DFT results

We ran PBE on the (110) surface of BeFeNi2 in P4/mmm (5.4 Å film) and found that its work function Φ is 4.8 eV.
When TaMoC2 in P-6m2, No. 187 is calculated with SevenNet-l3i5 (machine-learned potential), the C44 is 137.4 GPa.
We ran PBE on MgRuN2 in R3m and found that its volume is 12 Å^3/atom.
We ran PBEsol on a neutral silicon monovacancy (V(Si)) (8-fold site) in TiTaSiGe in Pmm2, No. 25 (32-atom cell, from the pure elements) and found that its E_form is 2.3 eV.
When a 2D form of W3Te2S4 is calculated with PBEsol, the ΔEf is -0.6 eV/atom.
When the (001) surface of TiGe2O6 in C2 (17.6 Å film) is calculated with MS2, the ionization energy is 8.3 eV.
We ran HSE06@PBE on trigonal LiNbO3 and found that its calculated bandgap is 5.4 eV. As measured, LiNbO3 (R3c) has a band gap of 4.2 eV (trigonal, single crystal).
We ran r²SCAN+rVV10 on GdB12 in Fm-3m, No. 225 and found that its net spin moment is 0.5 μ_B/atom.
We ran MACE-MPA-0 (machine-learned potential) on a neutral titanium monovacancy (V(Ti)) in ordered Hf0.5Ti0.5C in P4/mmm, No. 123 (32-atom cell, from the pure elements) and found that its E_form is 7.1 eV.
When the (100) Hf2TaC3 surface in C2/m, No. 12 (20.4 Å film) is calculated with PBE, the work function Φ is 3.7 eV.
When wurtzite MgTe is calculated with HSE06@PBE, the calculated width of the largest electronic gap close to EF is 3.334 eV and the calculated energy of the lowest unoccupied state relative to the highest occupied state is 3.334 eV. In the lab, it shows a band gap of 3.49 eV (β, wurtzite, direct).
We ran PBE on a 2D form of CoSBr in Pmmn, No. 59 (1 layer) and found that its DOS near EF (about ±0.2 eV) is 0.311 states/eV per atom.
When a neutral O interstitial in MnO in R-3m (under +4.5% of biaxial strain in the (0001) plane, 32-atom cell) is calculated with r2SCAN, the calculated width of the largest electronic gap close to EF is 1.155 eV and the calculated energy of the lowest unoccupied state relative to the highest occupied state is 1.155 eV. Experimentally, undoped MnO (manganosite, Fm-3m) has a band gap of 3.6 eV.
When the (010) PtCu3 surface in C2/m, No. 12 (8.1 Å film) is calculated with PBEsol, the DOS near EF (about ±0.2 eV) is 0.343 states/eV per atom.
When a neutral Te interstitial in Hf4TaS6Te4 in P-3m1 (45-atom cell, from the pure elements) is calculated with LDA (remark: doubtful: it includes the strain energy of another functional's geometry), the E_form is 1.8 eV.
When the (110) tetragonal AgInSe2 surface (6.4 Å film) is calculated with PBE (remark: doubtful: it includes the strain energy of another functional's geometry), the surface energy per unit area is 0.3 J/m2.
When a substitutional lead impurity at the aluminum site (Pb(Al)) in ordered Ga0.5Al0.5N in C222, No. 21 (under -0.5% of biaxial strain in the (110) plane ({100} on the underlying cubic axes), 1 in 8) is calculated with PBE, the total magnetic moment per cell is 0.925 μB and the maximum atom-resolved spin moment is 0.128 μB.
We ran r2SCAN on the (010) NiNbO4 surface in P2/c, No. 13 (10.9 Å film) and found that its maximum atom-resolved spin moment is 1.575 μB.
When the (11-20) Ga2AlAs3 surface in P3m1, No. 156 (6.0 Å film) is calculated with PBEsol, the mean nearest-neighbour (NN) spacing is 2.454 angstrom, the separation of the film's two opposite outermost atomic planes is 4.512 angstrom and the shortest nearest-neighbor distance is 2.438 angstrom.
We ran PBEsol on CoCuAl in I4mm, No. 107 (remark: doubtful) and found that its DOS near EF (about ±0.2 eV) is 0.496 states/eV per atom.
We ran r²SCAN+D4 on the (100) surface of Ga3AsSb2 in I-4m2 (6.3 Å film) and found that its ionization energy is 4.8 eV.
When a neutral O vacancy (next to 1 Nb and 2 V) in NbVO4 in I41md (36-atom cell) is calculated with HSE06, the total magnetic moment per cell is 11.99 μB and the maximum atom-resolved spin moment is 1.530 μB.
We ran PET-OMat-S (machine-learned potential) on a neutral Ti-on-Hf antisite (4-fold site) in Hf2ZrTiO8 in I-4 (24-atom cell, from the pure elements) and found that its E_form is 1.7 eV.
When the (10-10) surface of In5GaN6 in P31m (15.6 Å film) is calculated with r2SCAN, the surface energy per unit area is 1.6 J/m2.
We ran PBEsol on a neutral Ge vacancy in Ni2ZnGe in Fm-3m (32-atom cell, from the pure elements) and found that its E_form is 1.7 eV.
We ran PBEsol on a neutral nitrogen monovacancy (V(N)) (site 7 of 8) in ordered Ge1.5Si1.5N4 in Pm, No. 6 (28-atom cell, from the pure elements) (remark: doubtful) and found that its E_form is 2.5 eV.
We ran LDA on the (11-20) Si2CGe surface in R3m, No. 160 (8.3 Å film) and found that its calculated bandgap is 0.0 eV.
When the (11-20) ordered InP0.5Sb0.5 surface in P3m1, No. 156 (6.7 Å film) is calculated with PBE, the surface energy per unit area is 0.3 J/m2.
When the (100) PdNiGeSi surface in Pmn2_1, No. 31 (3.5 Å film) is calculated with PBE, the calculated bandgap is 0.0 eV.
We ran PBEsol on the (010) brookite TiO2 surface in Pbca, No. 61 (9.3 Å film) and found that its calculated bandgap is 2.6 eV. In experiments on bulk TiO2 (brookite, Pbca), the band gap is 3.0 eV.
When ordered GaP0.5Sb0.5 in P3m1, No. 156 is calculated with MACE-MPA-0 (machine-learned potential), the volume is 26 Å^3/atom.
When the (10-11) Li6TeO6 surface in R-3, No. 148 (5.0 Å film) is calculated with HSE06@PBE, the ionization energy is 6.1 eV.